Computed values

When the gas-phase dissociative ionization e⁻ + IrCp(PF3) → IrCp⁺ + PF3 + 2 e⁻ is calculated with ωB97M-V//ωB97X-D3(BJ) (remark: not checked against measurements; a ground state's spin is unsure), the minimum energy thermochemically required for the reaction at 0 K is 9.15 eV. We ran PBE0-D3(BJ)//ωB97X-D3(BJ) on dissociative electron attachment to gas-phase HC3N producing C2H⁻ and CN (parent molecule: cyanoacetylene) (remark: not checked against measurements) and found that its minimum energy thermochemically required for the reaction at 0 K is 3.90 eV. We ran B2GP-PLYP-D3(BJ)//ωB97X-D3(BJ) on the gas-phase dissociative ionization e⁻ + Mo(NH2)4 → Mo(NH2)3 + NH2⁺ + 2 e⁻ (remark: not checked against measurements) and found that its minimum energy thermochemically required for the reaction at 0 K is 14.12 eV. When the gas-phase dissociative ionization e⁻ + TiCpMe3 → TiMe3 + Cp⁺ + 2 e⁻ is calculated with PBE0-D3(BJ)//ωB97X-D3(BJ) (remark: not checked against measurements), the minimum energy thermochemically required for the reaction at 0 K is 11.90 eV. We ran PBE0-D3(BJ)//ωB97X-D3(BJ) on the reaction SiF3(NH3)(g) + e⁻ → SiF2(NH3)⁺(g) + F(g) + 2e⁻ (remark: not checked against measurements) and found that its minimum energy thermochemically required for the reaction at 0 K is 12.15 eV. We ran PBE0-D3(BJ)//ωB97X-D3(BJ) on the gas-phase dissociative ionization e⁻ + ReO2Cl3 → ReOCl3⁺ + O + 2 e⁻ (remark: not checked against measurements) and found that its minimum energy thermochemically required for the reaction at 0 K is 13.20 eV. We ran ωB97M-V//ωB97X-D3(BJ) on the gas-phase EI fragmentation pathway CrOCl4 + e⁻ → CrCl4 + O⁺ + 2e⁻ (remark: not checked against measurements; spin-contaminated) and found that its minimum energy thermochemically required for the reaction at 0 K is 15.61 eV. We ran ωB97M-V//ωB97X-D3(BJ) on the gas-phase dissociative electron attachment e⁻ + TaHF → TaF + H⁻ (remark: not checked against measurements; a ground state's spin is unsure) and found that its minimum energy thermochemically required for the reaction at 0 K is 1.92 eV. We ran CCSD(T)//ωB97X-D3(BJ) on the gas-phase dissociative electron attachment e⁻ + W(CO)(NH3) → W(NH3)⁻ (as loosely held pieces) + CO (remark: not checked against measurements) and found that its minimum energy thermochemically required for the reaction at 0 K is 1.13 eV. We ran ωB97M-V//ωB97X-D3(BJ) on the gas-phase ion-pair formation e⁻ + SeCl(OiPr) → SeCl⁻ + OiPr⁺ (rearranged) + e⁻ (remark: not checked against measurements) and found that its minimum energy thermochemically required for the reaction at 0 K is 5.53 eV. When the gas-phase dissociative electron attachment e⁻ + SiMe2(OH)2 → SiMe(OH)2⁻ + CH3 is calculated with CCSD(T)//ωB97X-D3(BJ) (remark: not checked against measurements), the minimum energy thermochemically required for the reaction at 0 K is 2.96 eV. We ran r2SCAN-D4//ωB97X-D3(BJ) on the gas-phase dissociative electron attachment e⁻ + GeHFCl → GeFCl⁻ + H (remark: not checked against measurements) and found that its minimum energy thermochemically required for the reaction at 0 K is 0.07 eV. We ran PBE0-D3(BJ)//ωB97X-D3(BJ) on the gas-phase EI fragmentation pathway MnCl2 + e⁻ → MnCl + Cl⁺ + 2e⁻ (remark: not checked against measurements) and found that its minimum energy thermochemically required for the reaction at 0 K is 17.45 eV. We ran r2SCAN-D4//ωB97X-D3(BJ) on the gas-phase DEA pathway from CF2ICF2I to I plus a CF2ICF2⁻ ion consisting of weakly bound subunits (parent molecule: tetrafluoro-1,2-diiodoethane) (remark: not checked against measurements) and found that its minimum energy thermochemically required for the reaction at 0 K is -0.83 eV. We ran ωB97M-V//ωB97X-D3(BJ) on the gas-phase dissociative electron attachment e⁻ + CH2=CMeCOOMe → CH3OCO⁻ + CH3CCH2 (parent molecule: methyl methacrylate) (remark: not checked against measurements) and found that its minimum energy thermochemically required for the reaction at 0 K is 3.00 eV. We ran B2GP-PLYP-D3(BJ)//ωB97X-D3(BJ) on the gas-phase ion-pair formation e⁻ + SiH3(nBu) → SiH3⁻ + nBu⁺ (rearranged) + e⁻ (remark: not checked against measurements) and found that its minimum energy thermochemically required for the reaction at 0 K is 9.35 eV.